First-principles data

| Compound | System | Method | Remark | Result |
|---|---|---|---|---|
| α-quartz SiO₂(0001) with 9.7 geminal silanols per nm² and 9.7 per nm² of OH replaced by chlorine | recoil ejection of SiCl3 from the surface, recoil group: whole SiCl₃, direction: outward normal, surface attachment: 1 Si-O bond, depth of group's Si below highest atom: 1.94 Å, cell: 1.44 nm², temperature: 0 K | r2SCAN molecular dynamics | not checked against measurements; it probably has to squeeze past another atom; the threshold for a recoil of one of its atoms alone could be quite different | minimum recoil energy for ejection 15.2 eV; recoil threshold energy normalised by the frozen-atom removal energy 2.83 |
| initially bare Ge(100), with buckled dimers (p(2×2)), then modified (added HF: 3.1 per nm²) | recoil ejection of H from the surface, kick along the outward normal to the H atom, which has 1 H-Ge bond to the surface and lies 0.12 Å below the highest atom, 1.28 nm² cell at 0 K | r2SCAN molecular dynamics | this method missed its lab check on differences between elements' cohesive energies | minimum recoil energy for ejection 3.23 eV; recoil threshold energy normalised by the frozen-atom removal energy 1.02 |
| (110)-oriented copper with 5.6 × 10¹⁴ sulfur atoms/cm² added to its bare surface | recoil ejection of S from the surface, outermost S atom with 5 S-Cu bonds to the surface, recoil along the outward surface normal, 0.72 nm² cell, 0 K | r2SCAN molecular dynamics | this method missed its lab check on differences between elements' cohesive energies | minimum recoil energy for ejection 5.20 eV; recoil threshold energy normalised by the frozen-atom removal energy 1.04 |
| a-InGaZnO₄ with each replaced O exchanged for 2 F, 7.7 per nm², starting from the bare surface | recoil ejection of In from the surface, out-of-plane outward kick to In, surface bonds 2 In-O and 4 In-F, 1.78 Å below the highest atom, 1.16 nm² cell, T 0 K | r2SCAN molecular dynamics | not checked against measurements; may be off, as the trajectory didn't conserve energy well; it passes close to another atom; a learned potential made the glass | critical recoil energy for the In to be ejected as InF₃ 8.49 eV |
| fluorinated bixbyite In₂O₃(111) with 3.4 bridging F per nm² | recoil ejection of O from the surface, oxygen at a depth of 0.63 Å from the slab's highest atom, attached through 3 O–In bonds, recoiling perpendicularly outward, 0 K, 1.78 nm² cell | r2SCAN molecular dynamics | not checked against measurements | minimum recoil energy for ejection 6.78 eV; recoil threshold energy normalised by the frozen-atom removal energy 1.08 |
| fluorinated α-Al2O3(1-102), with 8.2 terminal F and 8.2 bridging F per nm² | recoil ejection of AlF from the surface, kick along the outward normal to the group AlF as a whole, which has 3 Al-O and 2 Al-F bonds to the surface and whose Al lies 1.57 Å below the highest atom, 1.22 nm² cell at 0 K | r2SCAN molecular dynamics | not checked against measurements; the fragment may still share charge with the slab where its flight was stopped; the threshold for a recoil of one of its atoms alone could be quite different | minimum recoil energy for ejection 15.2 eV; recoil threshold energy normalised by the frozen-atom removal energy 1.37 |
| TiN(100), N→O substituted (1.4 nm⁻²), from the bare surface | recoil ejection of Ti from the surface, out-of-plane outward kick to Ti, surface bonds 4 Ti-N and 1 Ti-O, 0.20 Å below the highest atom, 0.71 nm² cell, T 0 K | r2SCAN molecular dynamics | not checked against measurements; the free atom's calculated spin isn't the real one's | minimum recoil energy for ejection 8.62 eV; recoil threshold energy normalised by the frozen-atom removal energy 0.98 |
| (101̄0) surface of wurtzite ZnO, originally clean, then Cl-substituted (O replaced by 2 Cl, 1.5 per nm²) | recoil ejection of ZnCl from the surface, Zn at z_top − 2.85 Å (z_top = highest atom), ZnCl kicked as one unit along the outward normal with its shared ligands, bonded to the surface via 2 Zn-O, 1 Zn-Cl and 2 Cl-Zn, A = 1.34 nm², T = 0 K | r2SCAN molecular dynamics | not checked against measurements; it probably has to squeeze past another atom; the threshold for a recoil of one of its atoms alone could be quite different | critical recoil energy for the Zn to be ejected as ZnCl₂ 6.31 eV |
| (0001)-oriented ruthenium with 1.3 × 10¹⁴ nitrogen atoms/cm² added to its bare surface | recoil ejection of N from the surface, outermost N atom with 3 N-Ru bonds to the surface, recoil along the outward surface normal, 0.76 nm² cell, 0 K | r2SCAN molecular dynamics | this method missed its lab check on differences between elements' cohesive energies | minimum recoil energy for ejection 6.41 eV; recoil threshold energy normalised by the frozen-atom removal energy 1.03 |
| rearranged form of amorphous HfO2 with F, then modified (added HF: 1.7 per nm²) | recoil ejection of HfF5 from the surface, kick along the outward normal to the group HfF5 as a whole with ligands that it shared with its neighbours, which has 1 Hf-O and 4 F-Hf bonds to the surface and whose Hf lies 1.84 Å below the highest atom, 1.19 nm² cell at 0 K | r2SCAN molecular dynamics | not checked against measurements; may be off, as the trajectory didn't conserve energy well; a weaker kick sends it skimming sideways, and might free it in the end; a learned potential made the glass; the threshold for a recoil of one of its atoms alone could be quite different | critical recoil energy for the Hf to be ejected as HfF₄ 9.99 eV |
| initially bare W(110), then modified (added H: 7.1 per nm²) | recoil ejection of W from the surface, kick along the outward normal to the W atom, which has 10 W-W and 3 W-H bonds to the surface and lies 1.07 Å below the highest atom, 0.85 nm² cell at 0 K | r2SCAN molecular dynamics | this method missed its lab check on differences between elements' cohesive energies; the free atom's calculated spin isn't the real one's; it probably has to squeeze past another atom | minimum recoil energy for ejection 10.9 eV; recoil threshold energy normalised by the frozen-atom removal energy 1.07 |
| initially bare cubic TaN(100), then modified (added O: 10.4 per nm²) | recoil ejection of O from the surface, outermost O atom with 2 O-Ta bonds to the surface, recoil along the outward surface normal, 0.77 nm² cell, 0 K | r2SCAN molecular dynamics | not checked against measurements | minimum recoil energy for ejection 9.36 eV; recoil threshold energy normalised by the frozen-atom removal energy 1.07 |
| β-Si₃N₄(0001) with surface densities of 6.0 nm⁻² NH₂ and 6.0 nm⁻² NH, further modified by 0.7 nm⁻² of added HCl | recoil ejection of Si(NH3) from the surface, Si(NH₃) launched as a whole along the outward normal, its Si having 3 bonds to surface N and lying 2.70 Å below the outermost atom, 1.50 nm² surface cell, T = 0 K | r2SCAN molecular dynamics | not checked against measurements; a weaker kick already tears the group apart; the threshold for a recoil of one of its atoms alone could be quite different | threshold recoil energy (at which the Si leaves as Si) 32.3 eV |